Simulation summary

At the r²SCAN level, a (201)-oriented surface of Y3Au2 intermetallic in P4/mbm, tetragonal (top layer Au, then Y) shows a work function of 3.28 eV. At the r2SCAN+rVV10 with HSE06 band edges level, an O_Sb center in Al4SbAs3 in P-43m, cubic shows a ZPL (h⁺ capture at q = 0) of 1.15 eV, a Franck–Condon shift for hole capture at charge 0 of 0.44 eV, a ⟨ħω⟩ (h⁺ capture, initial q = 0) of 32 meV, a Huang–Rhys factor S (lower bound, hole capture, q = 0) of 13.7, a classical hole capture barrier (q = 0) of 0.29 eV and an emission peak energy for radiative hole capture in charge state 0 of 0.71 eV. At the HSE06 level, a nearest-neighbor H_i–Ta_Hf pair in ferroelectric orthorhombic hafnium(IV) oxide (remark: some electrons of Ta_Hf–H_i(-6) may be the host's own; Ta_Hf–H_i(-6) may not be converged) shows a μ_spin(q = -6) of 0 μ_B. According to DD-RSH-CAM, a V_Sr center in Sr2ScGaO5 (strontium scandium gallium oxide) in Ima2, orthorhombic has an acceptor ionization energy (-/0) of 1.61 eV, a (-/0) acceptor level below the conduction band of 4.39 eV, a (2-/-) double acceptor level above the valence band of 1.65 eV and a (2-/-) double acceptor level below the conduction band of 4.34 eV. At the r²SCAN level, the tellurium(VI) oxide (100) surface in Pnna, orthorhombic (top layer 2 O, then O) shows an outward displacement of the outermost O atoms relative to the slab centre of -0.02 angstrom. At the HSE06 level, In on Cd's site in Cd2ZnTe2Se in Cmc21 (remark: further charges may be stable) shows a (0/+) donor level above the valence band of 1.73 eV and a donor ionization energy (0/+) of 0.01 eV. According to HSE06, diffusion of interstitial Ag in indium gallium zinc oxide (ordered crystalline, 2+ charge state, unpaired electrons: 1) (remark: In r2SCAN a form with the displaced host atom further from the guest, or the host further rearranged, lies up to 0.2 eV below the lowest compact form; this method missed its lab check) has a migration barrier along [0 1 0] of 0.77 eV. According to r2SCAN with HSE06 band edges, a V_Cl center in AgBiSCl2 in Cmcm, orthorhombic (growth conditions giving the lowest defect formation energy) (remark: further charges may be stable) has a formation energy E_f of the defect with charge +1 for a Fermi level at the top of the valence band of -0.72 eV and a formation energy E_f of the defect with charge -1 for a Fermi level at the top of the valence band of 2.60 eV.